Formula	Case	Method	Remark	gas-phase ΔE$_{el}$ part of the activation Gibbs energy at 25 °C [kJ/mol]	Continuum solvation correction ΔΔG_solv to the free-energy barrier at 25 °C [kJ/mol]	ΔZPVE term in ΔG‡ (25 °C) [kJ/mol]	Thermal contribution to the activation enthalpy (excluding zero-point energy) at 25 °C [kJ/mol]	Entropic contribution (−TΔS‡) to the Gibbs free energy of activation at 25 °C [kJ/mol]
reaction of the HF$_2$⁻ ion with Ge(GeH$_3$)(SiH$_3$)$_2$-H (a cluster model of SiGe) in water that breaks the Ge-H bond	3 additional explicit water molecules, 1 M etchant, direct pathway without adduct formation	ωB97M-V/SMD//B3LYP-D4	this method missed its lab check; ωB97M-V's barriers for Ge and SiGe are far above those from measured etch rates	38.7	44.6	0.6	2.3	50.9